a-Al$_2$O$_3$ with a surface OH coverage of 7.2 per nm², reaction O-H* + MoOCl4 → O-MoOCl3* + HCl at a full inhibitor layer of acetic acid (bound by AcOH + OH* → C2H3O2* + H2O; 5.4 per nm²), less one molecule per cell,, 1.11 nm² supercell / optB88-vdW//r2SCAN+rVV10 (remark: not checked against measurements; a surface atom is drawn up, over an unknown barrier; an unconfirmed saddle; one patch of a glass that a learned potential made; the reference layer relaxed to a lower form; the slab has a lower form) / saddle-point energy relative to the isolated reactants 0.77 eV / ΔE‡ (from the adsorbed state) 1.76 eV / ΔE$_{TS}$, inhibited minus uninhibited surface, each at its best site 1.97 eV
a-SiO$_2$ with a surface OH coverage of 4.1 per nm², reaction O-H* + RuCp2 → O-Ru(C5H5)* + CpH (RuCp2 = bis(cyclopentadienyl)ruthenium) at a full inhibitor layer of (dimethylamino)trimethylsilane (bound by SiMe3(NMe2) + H* → SiC3H9* + C2H7N; 2.8 per nm²), less one molecule per cell,, 1.45 nm² supercell / r2SCAN+rVV10 (remark: not checked against measurements; one patch of a glass that a learned potential made; the slab has a lower form) / saddle-point energy relative to the isolated reactants 1.50 eV / ΔE‡ (from the adsorbed state) 2.20 eV / ΔE$_{TS}$, inhibited minus uninhibited surface, each at its best site 0.92 eV / ΔE$_{rxn}$ (separated reactants → adsorbed products) 0.49 eV / ΔE$_{rxn}$ (separated reactants → separated products) 2.04 eV
bare Ru(0001), reaction Ru(EtCp)2 → C14H17Ru* + H* (by C-H scission; Ru(EtCp)2 = bis(ethylcyclopentadienyl)ruthenium) at a full inhibitor layer of 1,3-dimethylimidazol-2-ylidene (bound by IMe → C5H7N2* + ½ H2; 3.8 per nm²), 1.57 nm² cell / optB88-vdW//r2SCAN+rVV10 (remark: not checked against measurements; a higher saddle may lie on the way) / saddle-point energy relative to the isolated reactants 2.35 eV / ΔE‡ (from the adsorbed state) 3.18 eV / ΔE$_{TS}$, inhibited minus uninhibited surface, each at its best site 4.03 eV
bare W(110) slab, reaction Hf(NEtMe)4 → Hf(NEtMe)3* + NEtMe* (Hf(NEtMe)4 = tetrakis(ethylmethylamido)hafnium) at a full inhibitor layer of 3-hexyne (bound by hexyne → C6H9* + ½ H2; 3.4 per nm²), 1.48 nm² supercell / optB88-vdW//r2SCAN+rVV10 (remark: not checked against measurements; from a constrained structure, not a true saddle) / saddle-point energy relative to the isolated reactants 4.77 eV / ΔE‡ (from the adsorbed state) 5.83 eV / ΔE$_{TS}$, inhibited minus uninhibited surface, each at its best site 7.45 eV
SrTiO$_3$ (amorphous), reaction Ti-O + H2O → Ti-OH + H-O of one molecule with one Ti-O bond, one typical site, d(Ti–O) = 1.78 Å, ∠Ti–O–X = 99°, 108° and 133° to this bond, attacked Ti coordination 4 O, leaving O coordination 1 Ti + 3 Sr / r2SCAN on r2SCAN+rVV10 geometries (remark: barely checked against measurements; a learned potential made the glass; other bonds change too; probably about 0.2 eV too low, to judge by coupled cluster on molecules; the search is unsure in glasses with a metal; the attacked bond doesn't fully break) / energy of the activated complex relative to the free gas and the bare glass 0.73 eV
bare Cu(111), reaction Hf(NMe2)4 → C8H23HfN4* + H* (by C-H scission; Hf(NMe2)4 = tetrakis(dimethylamido)hafnium) at a full inhibitor layer of CF3COOH (bound by CF3COOH → C2O2F3* + ½ H2; 6.1 per nm²), 1.48 nm² cell / rev-vdW-DF2//r2SCAN+rVV10 (remark: not checked against measurements; a higher saddle may lie on the way; a surface atom is drawn up, over an unknown barrier; an unconfirmed saddle; the inhibitors move aside, over an unknown barrier) / saddle-point energy relative to the isolated reactants 2.34 eV
a-HfO$_2$ with a surface OH coverage of 6.7 per nm², reaction WCl5 → WCl4* + Cl*, 1.19 nm² supercell / optB88-vdW//r2SCAN+rVV10 (remark: r2SCAN+rVV10 missed its lab check on barriers; a higher saddle may lie on the way; one patch of a glass that a learned potential made; other bonds change too) / saddle-point energy relative to the isolated reactants -2.46 eV
amorphous hydrogenated silicon carbide (a-SiC:H) containing 42 at.% hydrogen (Si$_{40}$C$_{44}$H$_{60}$ model), reaction Si-H + HF → Si-F + H2 of one molecule with one Si-H bond, H bound to 1 Si is displaced from Si with 1 H and 3 C ligands, at a single representative 1.48 Å bond / r2SCAN+rVV10 (remark: barely checked against measurements; the glass is a bond-switching model; probably about 0.2 eV too low, to judge by coupled cluster on molecules) / energy of the activated complex relative to the free gas and the bare glass 1.45 eV / E$_{act}$ with respect to the molecule's most favorable state next to the bond 1.81 eV
hydroxylated wurtzite ZnO(0001), with 5.6 bridging OH per nm², reaction O-H* + RuO4 → O-RuO3(OH)*, 1.08 nm² cell / optB88-vdW//r2SCAN+rVV10 (remark: r2SCAN+rVV10 missed its lab check on barriers; a higher saddle may lie on the way; the path was followed in a higher electronic state; the polar slab has an unscreened field) / saddle-point energy relative to the isolated reactants -0.68 eV
hydrogenated amorphous silicon, with 10% H (modelled as H12Si108), reaction Si-H + HF → Si-F + H2 of one molecule with one Si-H bond, at one 1.49 Å bond picked for a low transition state, with the attacked Si bonded to H at 1.49, H at 1.49, Si at 2.30 and Si at 2.30 Å, and the leaving H to Si at 1.49 Å, the 1st of 2 such / r2SCAN+rVV10 (remark: barely checked against measurements; a learned potential made the glass; other bonds change too; some cells of the glass have a lower form; probably about 0.2 eV too low, to judge by coupled cluster on molecules; the highest of 2 saddles) / energy of the activated complex relative to the free gas and the bare glass 0.91 eV
clean TiN (100) facet, reaction [C4H7O]* + Ru(PhEt)(Et-chd) → [C4H7O]Ru(PhEt)* + Et-chd (Ru(PhEt)(Et-chd) = (1-ethyl-1,4-cyclohexadiene)(ethylbenzene)ruthenium) at a full inhibitor layer of butanal (bound by butanal → C4H7O* + ½ H2; 5.6 per nm²), 1.78 nm² supercell / rev-vdW-DF2//r2SCAN+rVV10 (remark: not checked against measurements; from a constrained structure, not a true saddle) / saddle-point energy relative to the isolated reactants 4.82 eV
wurtzite CoO(0001) with 5.7 bridging OH per nm² (a model of native cobalt oxide), reaction O-H* + HfCl4 → O-HfCl3* + HCl at a full inhibitor layer of butanethiol (bound by BuSH + OH* → C4H9S* + H2O; 5.7 per nm²), less one molecule per cell,, 1.40 nm² supercell / rev-vdW-DF2//r2SCAN+rVV10 (remark: not checked against measurements; from a constrained structure, not a true saddle; the top may be a constrained point on the way into the layer; this method nearly closes the oxide's gap) / saddle-point energy relative to the isolated reactants 0.36 eV / ΔE$_{TS}$, inhibited minus uninhibited surface, each at its best site 2.42 eV